Within r2SCAN with spin-orbit coupling, by independent particles and with the shift to HSE06's gap, where absorption reaches 1 per μm, wurtzite BeTe (gap: HSE06, wavelength: 498, thickness: 500) (remark: by direct transitions alone, 1.24 eV above the indirect gap) is found to have a photon energy at which the absorption coefficient reaches 1 μm⁻¹ with spin-orbit coupling of 3.83 eV.